Task: estimate the r2SCAN+rVV10 result for the reaction O-H* + RuCp2 → O-Ru(C5H5)* + CpH (RuCp2 = bis(cyclopentadienyl)ruthenium) on 4H-SiC(0001), with one OH on each top Si atom (0.98 nm² cell) (remark: this method missed its lab check on barriers; a lower path may exist; on the hexagonally stacked one of this polytype's two terraces).
Answer: E_a from the adsorbed state 2.94 eV and E_TS − E(separated reactants) 2.37 eV

Q: What does optB88-vdW//r2SCAN+rVV10 give for the reaction AlMe2(OiPr) → AlMe(OiPr)* + Me* (AlMe2(OiPr) = isopropoxodimethylaluminium) on model Ru native oxide: disordered RuO₂ overlayer on Ru(0001), 3.8 OH per nm² (1.57 nm² cell) (remark: r2SCAN+rVV10 missed its lab check on barriers; a higher saddle may lie on the way; a lower, reacted state exists; a structure isn't fully relaxed; its electronic state is in doubt; one patch of a glass that a learned potential made; the adsorbed molecule has a nearly broken bond; the reference surface relaxed to a lower form)?
A: The E_a from the adsorbed state is 0.08 eV.

Q: What does rev-vdW-DF2//r2SCAN+rVV10 give for the reaction C7H18NO3Si* + H* → C7H19NO3Si at a full inhibitor layer of (3-aminopropyl)triethoxysilane (bound by APTES + H* → SiC7H18NO2* + C2H6O; 1.7 per nm²) on a-HfO₂ with a surface OH coverage of 6.7 per nm² (1.19 nm² cell) (remark: r2SCAN+rVV10 missed its lab check on layers' densities and losses; one patch of a glass that a learned potential made; the reference surface relaxed to a lower form)?
A: The activation energy (E_act) is 1.19 eV, the reaction energy to the adsorbed products is 1.05 eV, the reaction energy to the separated products is 3.56 eV and the by-product desorption energy is 2.51 eV.

Q: What does optB88-vdW//r2SCAN+rVV10 give for the reaction C4H9S* → C4H9* + S* at a full inhibitor layer of butanethiol (bound by BuSH → C4H9S* + ½ H2; 5.4 per nm²) on clean platinum (111) surface (1.67 nm² cell) (remark: r2SCAN+rVV10 missed its lab check on layers' densities and losses; the reference surface relaxed to a lower form)?
A: The activation energy (E_act) is 0.76 eV.

Q: What does rev-vdW-DF2//r2SCAN+rVV10 give for the reaction MoF6 → MoF6* (between the inhibitors) at a full inhibitor layer of butanal (bound by butanal → C4H7O* + ½ H2; 5.9 per nm²), less one molecule per cell, on clean molybdenum (110) surface (1.54 nm² cell) (remark: not checked against measurements; the adsorbed precursor is ionized, so this holds only at about one per cell; the top may be a constrained point on the way into the layer)?
A: The E_a from the adsorbed state is 0.65 eV.

Task: estimate the ωB97M-V//r2SCAN+rVV10 result for the reaction C2H5O* + H2O → EtOH + OH* at a full inhibitor layer of ethanol (bound by EtOH + OH* → C2H5O* + H2O; 4.7 per nm²) on a-Ta₂O₅ with a surface OH coverage of 4.7 per nm² (1.27 nm² cell) (remark: r2SCAN+rVV10 missed its lab check on layers' densities and losses; one patch of a glass that a learned potential made; the slab has a lower form).
Answer: E_a from the adsorbed state 0.73 eV, E_TS − E(separated reactants) 0.07 eV, reaction energy to the adsorbed products, relative to the separated reactants -0.36 eV, E(separated products) − E(separated reactants) 0.37 eV and by-product desorption energy 0.73 eV

Q: What does HSE06-D3(BJ)//r2SCAN+rVV10 give for the reaction Si-H* + HfCl4 → Si-HfCl3* + HCl on Si(100)-(2×1) with one Si–NH₂ and one Si–H per dimer and all Si–NH₂ sites along the same edge of the row (1.18 nm² cell) (remark: r2SCAN+rVV10 missed its lab check on barriers)?
A: The E_a from the adsorbed state is 2.34 eV and the E_TS − E(separated reactants) is 0.34 eV.

Task: estimate the r2SCAN+rVV10 result for the reaction Hf(NEtMe)4 → C12H31HfN4* + H* (by C-H scission; Hf(NEtMe)4 = tetrakis(ethylmethylamido)hafnium) on pristine TiC(100) (1.21 nm² cell) (remark: this method missed its lab check on barriers; crowded by its periodic images).
Answer: E_a from the adsorbed state 1.17 eV and E_TS − E(separated reactants) -1.27 eV

Task: estimate the r2SCAN+rVV10 result for the reaction TiI4 → TiI3* + I* on clean copper (111) surface (0.88 nm² cell) (remark: this method missed its lab check on barriers).
Answer: E_a from the adsorbed state 0.19 eV and E_TS − E(separated reactants) -3.04 eV

Q: What does HSE06-D3(BJ)//r2SCAN+rVV10 give for the reaction Ru(C5H5)(CO)2* + H2 → RuH(C5H5)(CO)2* + H* (with that H on an atom that held the fragment) on a-TiO₂ (4.1 OH nm⁻²) holding the O-Ru(C₅H₅)(CO)₂* left by the reaction of dicarbonyl(cyclopentadienyl)ethylruthenium with O-H*, which releases C₂H₆ (1.46 nm² cell) (remark: not checked against measurements; one patch of a glass that a learned potential made)?
A: The E_a from the adsorbed state is 1.32 eV and the E_TS − E(separated reactants) is 1.20 eV.

Task: estimate the optB88-vdW//r2SCAN+rVV10 result for the reaction C4H7O2* + H2 → nPrCOOH + H* at a full inhibitor layer of butanoic acid (bound by nPrCOOH + OH* → C4H7O2* + H2O; 0.7 per nm²) on methylated a-SiO₂ representing SiOCH, with surface densities of 2.8 nm⁻² for Si-CH₃ and 1.4 nm⁻² for OH (1.45 nm² cell) (remark: r2SCAN+rVV10 missed its lab check on layers' densities and losses; one patch of a glass that a learned potential made; the slab may have a lower form).
Answer: E_a from the adsorbed state 1.59 eV, E_TS − E(separated reactants) 1.43 eV, reaction energy to the adsorbed products, relative to the separated reactants 0.51 eV, E(separated products) − E(separated reactants) 1.29 eV and by-product desorption energy 0.78 eV

Task: estimate the RPBE//r2SCAN+rVV10 result for the reaction Mo(NMe2)3* + H2 → MoH(NMe2)2* + HNMe2 on TiN(111), with a full layer of O in the places of the next N, and H on one O in three, carrying the product of O-H* + Mo(NMe2)4 → O-Mo(NMe2)3* + HNMe2 (0.93 nm² cell) (remark: not checked against measurements; the precursor's own reaction is doubtful).
Answer: E_a from the adsorbed state 1.61 eV, E_TS − E(separated reactants) 1.65 eV and E(separated products) − E(separated reactants) -0.25 eV

Q: What does ωB97M-V//r2SCAN+rVV10 give for the reaction O-H* + Ru(cymene)(chd) → O-Ru(cymene)(chd·H)* (Ru(cymene)(chd) = (1,3-cyclohexadiene)(p-cymene)ruthenium) on hydroxylated m-ZrO₂(1̄11) with 4.5 × 10¹⁴ bridging OH/cm² (1.33 nm² cell) (remark: r2SCAN+rVV10 missed its lab check on barriers; a lower path may exist; the saddle may be that of another motion)?
A: The E_a from the adsorbed state is 1.20 eV and the E_TS − E(separated reactants) is -0.15 eV.

Task: estimate the ωB97M-V//r2SCAN+rVV10 result for the reaction C6H6N* + H* → aniline at a full inhibitor layer of aniline (bound by aniline + OH* → C6H6N* + H2O; 3.3 per nm²) on hydroxylated hexagonal La₂O₃(0001) slab with a surface OH concentration of 10.0 nm⁻² (1.20 nm² cell) (remark: r2SCAN+rVV10 missed its lab check on layers' densities and losses; the slab has a lower form; the surface has many forms, and lower ones may exist).
Answer: activation energy (E_act) 0.91 eV and reaction energy to the adsorbed products 0.56 eV

Q: What does ωB97M-V//r2SCAN+rVV10 give for the reaction N-H* + NiCp2 → N-Ni(C5H5)* + CpH (NiCp2 = bis(cyclopentadienyl)nickel) on amorphous Si₃N₄ surface with 4.3 NH₂ nm⁻² and 4.3 NH nm⁻² (1.16 nm² cell) (remark: r2SCAN+rVV10 missed its lab check on barriers; a lower path may exist; a spin crossing wasn't calculated; its edge-sharing tetrahedra may be unusually reactive; one patch of a glass that a learned potential made; the slab has a lower form)?
A: The E_a from the adsorbed state is 1.98 eV and the E_TS − E(separated reactants) is 1.19 eV.

Q: What does r2SCAN+rVV10 give for the reaction MoO2Br2 → MoOBr2* + O* on bare cubic TaN(100), distorted (1.54 nm² cell) (remark: this method missed its lab check on barriers; a higher saddle may lie on the way; its electronic state is in doubt; other bonds change too; the ideal slab's distortion is peculiar to this cell; the saddle may be that of another motion)?
A: The E_a from the adsorbed state is 1.21 eV and the E_TS − E(separated reactants) is -5.55 eV.

Task: estimate the optB88-vdW//r2SCAN+rVV10 result for the reaction MoO2Cl2 → MoOCl2* + O* on Co(0001), with a full layer of H in fcc hollows (0.84 nm² cell) (remark: r2SCAN+rVV10 missed its lab check on barriers; from a constrained structure, not a true saddle).
Answer: E_a from the adsorbed state 2.69 eV and E_TS − E(separated reactants) 2.18 eV

Q: What does r2SCAN+rVV10 give for the reaction Si-H* + MoF6 → Si-F* + MoHF5 on Si0.5Ge0.5(100)-(2×1), with one H on each dimer atom (1.22 nm² cell) (remark: this method missed its lab check on barriers; an electron probably moves on adsorption; one random arrangement of the alloy; the path was followed in a higher electronic state)?
A: The E_a from the adsorbed state is 0.87 eV.

Q: What does rev-vdW-DF2//r2SCAN+rVV10 give for the reaction Ru(EtCp)* + H2 → RuH* + EtCpH on Cu2O(100) with 5.6 bridging OH per nm² (a model of copper's native oxide), carrying the product of O-H* + Ru(EtCp)(NC4H4) → O-Ru(EtCp)* + pyrrole (1.43 nm² cell) (remark: not checked against measurements; a spin crossing wasn't calculated; the precursor's own reaction is doubtful)?
A: The E_a from the adsorbed state is 1.01 eV, the E_TS − E(separated reactants) is 0.92 eV and the max ΔE‡ from a minimum on the path is 0.99 eV.

Task: estimate the r2SCAN+rVV10 result for the reaction Ru(EtCp)(dmpd) → C14H19Ru* + H* (by C-H scission; Ru(EtCp)(dmpd) = (2,4-dimethylpentadienyl)(ethylcyclopentadienyl)ruthenium) on OH-terminated a-WO₃ (4.1 OH/nm²) as a model for tungsten native oxide (1.46 nm² cell) (remark: this method missed its lab check on barriers; from a constrained structure, not a true saddle; one patch of a glass that a learned potential made).
Answer: E_a from the adsorbed state 2.31 eV and E_TS − E(separated reactants) 1.21 eV

Task: estimate the r2SCAN+rVV10 result for the reaction Ru(C5H5)* + H2 → RuH(C5H5)* + H* (with that H on an atom that held the fragment) on product state of O-H* + RuCp2 → O-Ru(C₅H₅)* + CpH on amorphous Al₂O₃ with 7.2 OH per nm² (1.11 nm² cell) (remark: not checked against measurements; a bond of the adsorbed molecule is much longer than in the gas; one patch of a glass that a learned potential made; the slab has a lower form).
Answer: E_a from the adsorbed state 1.04 eV

Q: What does HSE06-D3(BJ)//r2SCAN+rVV10 give for the reaction Mo(CO)5* + H2 → Mo(CO)4(H2)* + CO on wurtzite CoO(0001) with 5.7 bridging OH per nm² (a model of cobalt's native oxide), carrying the product of Mo(CO)6 → Mo(CO)5* + CO (1.40 nm² cell) (remark: not checked against measurements; a lower path may exist; the ligand could probably leave far faster unaided)?
A: The E_a from the adsorbed state is 1.20 eV and the E_TS − E(separated reactants) is 1.05 eV.

Q: What does r2SCAN+rVV10 give for the reaction Ru(CO)3(tmm·H)* + H2 → RuH(CO)3* + tmm·H2 on amorphous MoO3 with 4.1 OH per nm² (a model of molybdenum's native oxide), carrying the product of O-H* + Ru(tmm)(CO)3 → O-Ru(CO)3(tmm·H)* (1.46 nm² cell) (remark: not checked against measurements; one patch of a glass that a learned potential made)?
A: The E_a from the adsorbed state is 1.41 eV, the E_TS − E(separated reactants) is 1.16 eV, the reaction energy to the adsorbed products, relative to the separated reactants is -0.47 eV, the E(separated products) − E(separated reactants) is 0.39 eV and the by-product desorption energy is 0.85 eV.

Task: estimate the RPBE//r2SCAN+rVV10 result for the reaction C6H17N2Si* → CH2* + C5H15N2Si* at a full inhibitor layer of bis(dimethylamino)dimethylsilane (bound by SiMe2(NMe2)2 → SiC6H17N2* + ½ H2; 1.9 per nm²) on clean ruthenium (0001) surface (1.57 nm² cell) (remark: r2SCAN+rVV10 missed its lab check on layers' densities and losses).
Answer: activation energy (E_act) 0.33 eV

Task: estimate the r2SCAN+rVV10 result for the reaction C8H20NSi* → CH2* + C7H18NSi* at a full inhibitor layer of (tert-butyl)(dimethylamino)dimethylsilane (bound by SiMe2(tBu)(NMe2) → SiC8H20N* + ½ H2; 2.0 per nm²) on clean tungsten (110) surface (1.48 nm² cell) (remark: this method missed its lab check on layers' densities and losses).
Answer: activation energy (E_act) 0.39 eV

Q: What does HSE06-D3(BJ)//r2SCAN+rVV10 give for the reaction Mo(PhEt)* + H2 → MoH(PhEt·H)* on AlN(0001), with NH2 on three in four of the top Al atoms and NH3 on the rest, carrying the product of Mo(PhEt)2 → Mo(PhEt)* + PhEt (1.00 nm² cell) (remark: not checked against measurements; a higher saddle may lie on the way; a lower path may exist; its electronic state is in doubt; the adsorbed and transition states count from slightly different forms of the surface; the polar slab has an unscreened field; the precursor's own reaction is doubtful; the reference surface relaxed to a lower form)?
A: The E_a from the adsorbed state is 0.76 eV.

Task: estimate the r2SCAN+rVV10 result for the reaction PCl3 → PCl2* + Cl* on Ge(100)-(2×1), with one H on each dimer atom (1.28 nm² cell) (remark: this method missed its lab check on barriers; a structure isn't fully relaxed; an approximate top, which may be no true saddle; other bonds change too; the saddle may be that of another motion).
Answer: E_a from the adsorbed state 1.37 eV and E_TS − E(separated reactants) 1.03 eV

Q: What does RPBE//r2SCAN+rVV10 give for the reaction Mo(PhEt)2 → C16H19Mo* + H* (by C-H scission; Mo(PhEt)2 = bis(ethylbenzene)molybdenum) on bare C54-TiSi2(001) (1.57 nm² cell) (remark: r2SCAN+rVV10 missed its lab check on barriers; a higher saddle may lie on the way; crowded by its periodic images; the adsorbed molecule has a nearly broken bond; the slab has a lower form)?
A: The E_a from the adsorbed state is -0.40 eV.